Calculated properties

According to MS0, Al2C2NbZr3 (space group No. 187) has a density of states within about 0.4 eV of the Fermi level of 0.367 states/eV per atom. At the HSE06+D3(BJ) level, S6Sn5Te4 (space group No. 156) (-0.8% (0001) biaxial strain) shows a density of states within about 0.4 eV of the Fermi level of 0.185 states/eV per atom. According to DFT-HSE06, CsTe5TiU (space group No. 51) (+1.6% (001) biaxial strain) has a density of states within about 0.4 eV of the Fermi level of 0.262 states/eV per atom, a spin polarisation near the Fermi level of 31.42 % and a largest spin moment on one atom of 2.113 μB. According to DFT (LDA), Ta3Te8W (space group No. 187) has a density of states within about 0.4 eV of the Fermi level of 0.598 states/eV per atom. At the r²SCAN+SOC level, HfInZr6 (space group No. 38) (+1.6% [001] uniaxial strain, lateral dimensions fixed) shows a density of states within about 0.4 eV of the Fermi level of 1.173 states/eV per atom. According to DFT-r2SCAN, Cu3LaO4 (space group No. 223) has a density of states within about 0.4 eV of the Fermi level of 0.406 states/eV per atom. At the DFT-r2SCAN level, GdLa6Se8 (space group No. 225) (-2.4% (001) biaxial strain) shows a density of states within about 0.4 eV of the Fermi level of 0.527 states/eV per atom, a spin polarisation near the Fermi level of -3.51 %, a largest spin moment on one atom of 7.102 μB, an energy relative to the unstrained cell of 18.64 meV/atom and a mean in-plane stress, positive in tension of -4.486 GPa. At the TM level, NbTe3 (space group No. 11) shows a density of states within about 0.4 eV of the Fermi level of 0.521 states/eV per atom.